Simulation summary

According to HISS, Sc_Al–V_Al in aluminium nitride (overall spin moment 2 μB when the defect charge is +1, 3 μB when it is 0, metastable arrangement when it is 0) (remark: the spin is unsure; may be a broken-symmetry spin state; the pair isn't bound at some charges; such values missed their lab check) has a vertical luminescence energy for conduction-band electron capture, initial defect charge +1 of 4.41 eV, a vertical absorption energy for exciting an electron from the defect at charge 0 to the conduction band of 5.81 eV, a vertical emission energy for radiative hole capture at charge state 0 of 0.81 eV and a vertical optical ionization energy, hole to the valence band, initial charge state +1 of 2.21 eV.
At the r²SCAN level, Sn_Hf–Li_i in monoclinic hafnium dioxide (overall spin moment 1 μB when the defect charge is 0, 0 μB when it is -1, metastable arrangement when it is 0) (remark: one charge is never the lowest (negative U); the host also self-traps holes; such energies were too low in their lab check) shows a vertical emission energy for radiative hole capture at charge state -1 of 2.21 eV and a vertical optical ionization energy, hole to the valence band, initial charge state 0 of 4.33 eV.
At the HISS level, Mn_Si in 3C-carborundum (net magnetization 2 μB (q = +1), 3 μB (q = 0)) (remark: such values missed their lab check) shows a vertical luminescence energy for conduction-band electron capture, initial defect charge +1 of 1.17 eV, a vertical absorption energy for exciting an electron from the defect at charge 0 to the conduction band of 1.84 eV, a vertical emission energy for radiative hole capture at charge state 0 of 0.91 eV and a vertical optical ionization energy, hole to the valence band, initial charge state +1 of 1.58 eV.